Calculated properties

We ran mTASK on rhombohedral HfSnSi$_{4}$CGe$_{5}$ (R3) and found that its electronic DOS in a window of about ±0.4 eV centered on the Fermi energy is 0.368 states/eV per atom.